Calculated properties

* Zn2Pt2La (I4/mmm), Ni(Zn), 1 in every 10 substituted: DFT (r2SCAN) lattice parameter a 4.053 Å, unit cell dimension c 11.71 Å, mean distance between the dopant and its 8 nearest neighbours 2.642 Å, change in cell volume per atom -0.876 %
* CdZnGeO4 (Cm), neutral Cd vacancy (5-fold site), 28-atom cell, from the pure elements: DFT (r2SCAN) formation energy E_f 4.72 eV